First-principles data

Zn8Ni8B (I4/mmm, tetragonal) by DFT (r2SCAN) → V/N 11.5 A^3/atom